First-principles data

We ran r2SCAN molecular dynamics on one impact of a neutral 50 eV Ar atom on aminated monoclinic HfO2(001), with 3.8 bridging NH2 and 3.8 bridging OH per nm², after adding 3.8 HF per nm² (normally incident, aimed 0.12 Å from F at height 0.3 Å and 1.94 Å from Hf at depth 0.8 Å, substrate temperature 0 K, depths relative to the highest substrate atom, negative above it) (remark: the total energy wasn't well conserved; one trajectory, not a mean) and found that its projectile kinetic energy at 30 fs is 3.44 eV, its projectile kinetic energy at 61.1 fs is 0.55 eV, its projectile kinetic energy at 97.1 fs is 4.23 eV, its projectile kinetic energy at 110.6 fs is 4.34 eV, its projectile kinetic energy at 124.1 fs is 4.34 eV and its projectile kinetic energy at 151.1 fs is 4.32 eV.